DFT results

F substituting for O at the (101) twin boundary in monoclinic HfO2, charge +1, one solute atom per 0.82 nm² | DD-PBE0 (remark: not checked against measurements; no finite-size charge correction) | segregation energy from a substitutional site in bulk HfO2 (negative if bound) (most stable site): -0.19 eV
amorphous SiO2 surface with 4.1 OH groups per square nanometer, reaction O-H* + MgCp2 → O-Mg(C5H5)* + CpH (first ligand exchange), simulation cell of area 1.45 nm² | r²SCAN+rVV10 (remark: a ligand has slipped in that state; one patch of a glass that a learned potential made; the reference surface relaxed to a lower form) | zero-point correction to the adsorption energy before reaction: -0.03 eV